{"formula": "Mo-W-Al compound MoW₆Al", "sg": "P4/mmm", "xc": "GGA-PBEsol", "mean atomic volume [A^3/atom]": 15.5}